DFT results

r²SCAN run on ReWS3Se, sheet, on the lattice of NbWS3Se (remark: doubtful) finished: vacuum work function = 4.48 eV
GGA-PBEsol run on Hf2TiSe6, atomically thin sheet finished: vacuum work function = 5.25 eV
r²SCAN run on Nb2MoReSeS7, atomically thin sheet (remark: doubtful) finished: vacuum work function = 5.57 eV
LDA run on GeSe2, sheet, on the lattice of HfSe2 finished: vacuum work function = 6.11 eV
GGA-PBEsol run on YCI, atomically thin sheet, +0.75% uniaxial strain along the shortest lattice vector finished: vacuum work function = 4.46 eV
r²SCAN run on NbSSe, atomically thin sheet, +0.5% in-plane biaxial strain (remark: doubtful) finished: vacuum work function = 5.99 eV
GGA-PBEsol run on TaRe2S5Se, atomically thin sheet (remark: doubtful) finished: vacuum work function = 4.62 eV
GGA-PBE run on VOBr, sheet, +4% uniaxial strain along a shortest lattice vector finished: vacuum work function = 5.04 eV
GGA-PBEsol run on iron(II) bromide, atomically thin sheet finished: vacuum work function = 5.12 eV
HSE run on ordered TiS0.25Se1.75, atomically thin sheet (remark: doubtful: this k-mesh is coarse for a metal) finished: vacuum work function = 5.30 eV
LDA run on GeIn2STe3, atomically thin sheet, in the GeAs2STe3 lattice finished: vacuum work function = 5.02 eV
GGA-PBEsol run on V2S3Se, sheet, on the lattice of Mo2S3Se (remark: doubtful) finished: vacuum work function = 5.71 eV
GGA-PBEsol run on NbSnSe4, atomically thin sheet, in the NbSnS4 lattice finished: vacuum work function = 5.09 eV
optB88-vdW run on gallium(III) telluride, atomically thin sheet finished: vacuum work function = 5.38 eV
GGA-PBEsol run on ZrSnSe2Te2, atomically thin sheet, +2.4% uniaxial strain along the shortest lattice vector finished: vacuum work function = 5.46 eV
GGA-PBE run on TaMoSe4, atomically thin sheet, +2.4% in-plane biaxial strain finished: vacuum work function = 5.62 eV
GGA-PBEsol run on titanium diselenide, atomically thin sheet, +1.2% in-plane biaxial strain finished: vacuum work function = 5.38 eV
GGA-PBE run on CuO, sheet, on the lattice of SnO finished: vacuum work function = 5.70 eV
GGA-PBE run on ordered Hf0.5Zr0.5BiBr, atomically thin sheet, +0.5% in-plane biaxial strain finished: vacuum work function = 4.24 eV
GGA-PBE run on WReS4, atomically thin sheet finished: vacuum work function = 4.32 eV
GGA-PBE run on LaZrBr2, atomically thin sheet, +1.2% in-plane biaxial strain (remark: doubtful) finished: vacuum work function = 4.23 eV
SCAN run on TiSnTaS6, atomically thin sheet (remark: doubtful) finished: vacuum work function = 5.77 eV
GGA-PBEsol run on PdNb2Te6, atomically thin sheet, +1.5% in-plane biaxial strain finished: vacuum work function = 4.72 eV
GGA-PBEsol run on WTiTe4, atomically thin sheet (remark: doubtful) finished: vacuum work function = 4.87 eV
GGA-PBEsol run on Mn2AsPSe6, atomically thin sheet (remark: doubtful) finished: vacuum work function = 4.69 eV
GGA-PBEsol run on GeBiGaTe4, sheet, on the lattice of GeBiSbTe4 (remark: doubtful) finished: vacuum work function = 5.03 eV
GGA-PBE run on MoReS4, atomically thin sheet finished: vacuum work function = 4.46 eV
rev-vdW-DF2 run on GeSb2S4, atomically thin sheet, in the GeSb2Se4 lattice (remark: doubtful) finished: vacuum work function = 5.44 eV
r²SCAN run on ordered FeS0.5Se0.5, atomically thin sheet, ε = +3% along the shortest lattice translation, zero transverse strain (remark: doubtful: the k-mesh, or the interpolation on it, may be too coarse) finished: vacuum work function = 4.71 eV
revPBE run on HfSnSe4, atomically thin sheet finished: vacuum work function = 5.68 eV
GGA-PBEsol run on In2Sb2SeS2Te3, sheet, on the lattice of Bi2Sb2SeS2Te3 finished: vacuum work function = 5.27 eV
r2SCAN+rVV10 run on MoSnS2Te2, atomically thin sheet (remark: doubtful) finished: vacuum work function = 4.81 eV